| Compound | Case | Functional | Remark | Result |
|---|---|---|---|---|
| thermal ALD of Ir on Ir(111) from Ir(EtCp)(CO)2, then chd | doses: 10 Pa for 2 s then 100 Pa for 10 s, with 5 s purges, chd: 1,3-cyclohexadiene | a mean-field microkinetic model on optB88-vdW//rev-vdW-DF2 (worse than guessing on published processes) | this model missed its lab check; the precursor already loosens a ligand as it lands; the model has no sink for the precursor's carbon, so any that stays limits growth; unlimited, CVD-like growth from an endless supply of gas, with solid C favoured | net Ir growth per cycle at 200 °C 0.77 atoms/nm²; net Ir growth per cycle at 300 °C 46 atoms/nm² |
| IrF6–purge–SiH3CH3–purge sequence for thermal ALD of IrSi on the Si-terminated IrSi(011) substrate (lattice constants b < a < c) | doses: 10 Pa for 2 s then 100 Pa for 10 s, with 5 s purges | a mean-field microkinetic model on optB88-vdW//rev-vdW-DF2 (worse than guessing on published processes) | this model missed its lab check; depends on steps whose barriers are unknown; some by-products' volatility is assumed; saturation is unsure, as dense layers rebuild the surface; self-limited growth, off the film's composition; the amount may depend on the film's assumed reach | net Ir growth per cycle at 400 °C 14 atoms/nm²; net Si growth per cycle at 400 °C 24 atoms/nm² |